Calculated properties

| formula | symmetry | method | calculated energy band gap [eV] | lab value |
|---|---|---|---|---|
| CrTe2I | C2/m | r2SCAN+rVV10 | 0.59 | - |
| tetragonal UOSe (uranium oxyselenide) | P4/nmm | r2SCAN meta-GGA | 0.00 | - |
| Ta4MnFe3 | P4/mmm | r2SCAN meta-GGA | 0.00 | - |
| monoclinic Sr2Ca3As4 | P21/c | HSE06 hybrid DFT | 1.03 | - |
| monoclinic RbCuIrBr6 | C2 | HSE06 hybrid DFT | 1.40 | - |
| tetragonal Y2Sc2Ga2O | I4/mmm | r2SCAN meta-GGA | 0.00 | - |
| orthorhombic Ag4Au3Zn4 | Imm2 | r2SCAN meta-GGA | 0.00 | - |
| HgCl | I4/mmm | HSE06 hybrid DFT | 3.31 | band gap 3.5 eV |
| orthorhombic Sr2AlZrS5 | Cmc21 | r2SCAN meta-GGA | 0.00 | - |
| CsPbGaF6 | P312 | HSE06 hybrid DFT | 5.80 | - |
| monoclinic Cs2Mn3Br8 | C2/m | HSE06 hybrid DFT | 4.34 | - |
| triclinic CsPuH2Cl8 | P-1 | HSE06 hybrid DFT | 2.33 | - |